{"formula": "Fr2ZrW3O12", "sg": "C2", "case": "substitutional Pm impurity at the Zr site", "xc": "r²SCAN with HSE06 band edges", "remark": "4f levels left out", "transition level above valence band (+2/+1) [eV]": 1.26, "transition level below conduction band (+2/+1) [eV]": 3.13, "transition level above valence band (+1/-1) [eV]": 1.30, "transition level below conduction band (+1/-1) [eV]": 3.08}
{"formula": "SrMgP3O2N5", "sg": "P21/c", "case": "N on O's site, site 4e at 0.21 0.09 0.13", "xc": "r²SCAN with HSE06 band edges", "transition level above valence band (0/-1) [eV]": 1.11, "transition level below conduction band (0/-1) [eV]": 4.51}
{"formula": "germanium (Ge)", "case": "substitutional In adjacent to substitutional S", "xc": "HSE06", "transition level above valence band (+1/0) [eV]": 0.56, "transition level below conduction band (+1/0) [eV]": 0.19}
{"formula": "Pb3GeO5", "sg": "P21", "case": "Pb vacancy, 2a site at (0.01, 0, 0.02)", "xc": "HSE06", "remark": "further charges may be stable", "transition level above valence band (+2/-2) [eV]": 0.95, "transition level below conduction band (+2/-2) [eV]": 2.36}
{"formula": "magnesium monoxide (MgO)", "case": "H at an interstitial site", "xc": "PBE0", "transition level above valence band (+1/-1) [eV]": 5.23}
{"formula": "Sr3B6O11F2", "sg": "P21", "case": "H at an interstitial site", "xc": "r²SCAN with HSE06 band edges", "transition level above valence band (+1/-1) [eV]": 3.77, "transition level below conduction band (+1/-1) [eV]": 3.47}
{"formula": "β-Si3N4", "sg": "P63/m", "case": "Ge on Si's site next to Hf on Si's site", "xc": "r²SCAN", "transition level above valence band (0/-2) [eV]": 3.69}
{"formula": "quartz (silicon(IV) oxide)", "sg": "P3221", "case": "substitutional Ga impurity at the Si site", "xc": "r²SCAN", "transition level above valence band (+1/0) [eV]": -0.18, "transition level above valence band (0/-1) [eV]": 0.79}